formula & case & functional & remark & result \\
\hline
pristine p(2×2)-reconstructed Si(100) with buckled dimers & C atom (bonded to H, 2 C and Hf; one of 5 alike) of intact adsorbed HfCp(NMe2)3, areal coverage of 0.85 per square nanometer & r²SCAN on r²SCAN+rVV10 geometries & partly dissociated, with a bond stretched by over 18% & atoms-in-molecules (AIM) charge on C in the ground state -0.10 e; peak-to-peak variation of the initial-state carbon 1s shift among like atoms 0.16 eV \\
4H-SiC & antisite carbon on the silicon sublattice neighboring an oxygen substitutional on carbon (CSi–OC), 4H phase, q = 0, Si and C lattice sites with 4 Si–C distances of 1.88–1.89 Å and 4 C–Si distances of 1.88–1.90 Å, respectively & r²SCAN & - & net Bader charge of one carbon atom located 1.5 Å from the centre of the defect -0.28 e; 3-atom average of the C net atomic charge (Bader) at 2.1 Å from the defect center -2.06 e; 3-atom average of the Si net atomic charge (Bader) at 2.6 Å from the defect center 2.80 e; 3-atom average of the Si net atomic charge (Bader) at 3.7 Å from the defect center 2.73 e; 2-atom average of the C net atomic charge (Bader) at 3.8 Å from the defect center -2.74 e; 2-atom average of the C net atomic charge (Bader) at 4.1 Å from the defect center -2.74 e \\
bare RuAl(110) & C atom (in CH3; bonded to 3 H, and to 2 Ru of the surface) of reacted SiHMe3 (split into C2H6Si (on Ru), H (on Ru) and CH3 (on Ru)), coverage 1.00 per nm² & r²SCAN on r²SCAN+rVV10 geometries & other products may be lower & atoms-in-molecules (AIM) charge on C in the ground state -0.30 e; Bader charge of C with the core hole (hole charge included) -1.10 e; change in adsorbate Bader electron population from the ground state to the core-hole state (overestimates electron transfer) 0.72 \\
p(2×1)-O/Mo(110) (0.5 ML, threefold hollow) & C atom (bonded to 3 H and C) of intact adsorbed EtOH, areal coverage of 0.89 per square nanometer & r²SCAN on r²SCAN+rVV10 geometries & - & atoms-in-molecules (AIM) charge on C in the ground state -0.01 e \\
bare β-Si3N4(0001) & C atom (bonded to 3 H and Al) of intact adsorbed AlMe3, coverage 0.67 per nm² & r²SCAN on r²SCAN+rVV10 geometries & the surface is metastable, as it has a lower form; at best metastable, as a reacted form is lower & atoms-in-molecules (AIM) charge on C in the ground state -0.77 e; Bader charge of C with the core hole (hole charge included) -1.39 e; change in adsorbate Bader electron population from the ground state to the core-hole state (overestimates electron transfer) 0.18 \\
amorphous Al2O3 bearing 7.2 fluorine atoms per square nanometer & C atom (bonded to 2 H and C, and to Al of the surface) of intact adsorbed AlEt3, areal coverage of 0.90 per square nanometer & r²SCAN on r²SCAN+rVV10 geometries & one small patch, and a learned potential made the glass; the surface is metastable, as it has a lower form; partly dissociated, with a bond stretched by over 18%; a bond of the surface opens & atoms-in-molecules (AIM) charge on C in the ground state -0.60 e; Bader charge of C with the core hole (hole charge included) -1.36 e; change in adsorbate Bader electron population from the ground state to the core-hole state (overestimates electron transfer) 0.14 \\
TiN(111) slab capped by a complete O plane in place of the next N plane, with one O–H bond per three capping O atoms & C atom (in C7H18NSi, which has no bond to the surface; bonded to 2 H and 2 C; one of 2 alike) of reacted trimethyl(pyrrolidino)silane (turned into C7H18NSi (with H from the slab, with no bond to the surface)), areal coverage of 1.08 per square nanometer & r²SCAN on r²SCAN+rVV10 geometries & an idealized termination; other products may be lower & atoms-in-molecules (AIM) charge on C in the ground state 0.03 e; peak-to-peak variation of the initial-state carbon 1s shift among like atoms 0.30 eV \\
gaseous (diethylamino)trimethylsilane (SiMe3(NEt2)) & C atom (bonded to 3 H and Si; one of 3 alike), single molecule in vacuum & r²SCAN on r²SCAN+rVV10 geometries & - & atoms-in-molecules (AIM) charge on C in the ground state -0.74 e; Bader charge of C with the core hole (hole charge included) -1.39 e; peak-to-peak variation of the initial-state carbon 1s shift among like atoms 0.14 eV \\
bare Ir(111) & C atom (in C14H17Ru; bonded to H, 2 C and Ru; one of 4 alike) of reacted Ru(EtCp)2 (split into C14H17Ru (on Ir) and H (on Ir)), coverage 0.98 per nm² & r²SCAN on r²SCAN+rVV10 geometries & other products may be lower; a charge-transfer final state, so the main line may lie higher & Bader charge of C with the core hole (hole charge included) -1.24 e; change in adsorbate Bader electron population from the ground state to the core-hole state (overestimates electron transfer) 0.86 \\
hydroxylated bixbyite In2O3(111) substrate with 3.4 × 10¹⁴ bridging OH groups/cm² & C atom (in C2H5S; bonded to 2 H, C and S) of reacted EtSH (split into C2H5S (on In) and H (on O)), areal coverage of 0.56 per square nanometer & r²SCAN on r²SCAN+rVV10 geometries & other products may be lower & atoms-in-molecules (AIM) charge on C in the ground state -0.04 e; Bader charge of C with the core hole (hole charge included) -1.05 e; change in adsorbate Bader electron population from the ground state to the core-hole state (overestimates electron transfer) 0.21 \\
(101)-oriented α-cristobalite SiO2 with a single-silanol surface concentration of 4.9 × 10¹⁴ cm⁻² & C atom (in C5H15N2Si; bonded to 3 H and N; one of 4 alike) of the adsorbed product of the step O-H* + SiMe2(NMe2)2 → O-SiMe(NMe2)2* + CH4, areal coverage of 0.61 per square nanometer & r²SCAN on r²SCAN+rVV10 geometries & the product may have lower forms & atoms-in-molecules (AIM) charge on C in the ground state 0.30 e; Bader charge of C with the core hole (hole charge included) -0.77 e; change in adsorbate Bader electron population from the ground state to the core-hole state (overestimates electron transfer) 0.07; peak-to-peak variation of the initial-state carbon 1s shift among like atoms 0.48 eV \\
adsorbate-free cubic-phase TaN(100) with structural distortion & C atom (in CH3In; bonded to 3 H and In) of reacted InMe3 (split into CH3In (on Ta) and 2 × CH3 (on Ta)), areal coverage of 0.65 per square nanometer & r²SCAN on r²SCAN+rVV10 geometries & the thin slab distorts; the surface is metastable, as it has a lower form; other products may be lower; the hole is probably overscreened in this small cell; a charge-transfer final state, so the main line may lie higher & Bader charge of C with the core hole (hole charge included) -1.22 e; change in adsorbate Bader electron population from the ground state to the core-hole state (overestimates electron transfer) 0.71 \\
bare CoSi2(111) slab whose topmost trilayer is Si–Co–Si & C atom (in C8H21N2Si; bonded to 3 H and C; one of 4 alike) of reacted SiH2(NEt2)2 (split into C8H21N2Si (on Co and Si) and H (on Co)), areal coverage of 0.91 per square nanometer & r²SCAN on r²SCAN+rVV10 geometries & other products may be lower & atoms-in-molecules (AIM) charge on C in the ground state 0.00 e; peak-to-peak variation of the initial-state carbon 1s shift among like atoms 0.33 eV \\
clean NiSi(010) (Pnma setting, b the shortest axis) & C atom (bonded to 2 H, C and Ga, and to Ni of the surface) of intact adsorbed GaEt3, areal coverage of 0.89 per square nanometer & r²SCAN on r²SCAN+rVV10 geometries & the thin slab distorts; the surface is metastable, as it has a lower form; partly dissociated, with a bond stretched by over 18%; at best metastable, as a reacted form is lower & atoms-in-molecules (AIM) charge on C in the ground state -0.31 e; Bader charge of C with the core hole (hole charge included) -1.13 e; change in adsorbate Bader electron population from the ground state to the core-hole state (overestimates electron transfer) 0.61 \\
gaseous 1-methoxy-2-methyl-2-propanol (Hmmp) & C atom (bonded to O and 3 C), single molecule in vacuum & r²SCAN on r²SCAN+rVV10 geometries & - & atoms-in-molecules (AIM) charge on C in the ground state 0.58 e; Bader charge of C with the core hole (hole charge included) -0.55 e \\
gaseous triethylgallium (GaEt3) & C atom (bonded to 2 H, C and Ga; one of 3 alike), single molecule in vacuum & r²SCAN on r²SCAN+rVV10 geometries & - & atoms-in-molecules (AIM) charge on C in the ground state -0.34 e; Bader charge of C with the core hole (hole charge included) -1.17 e \\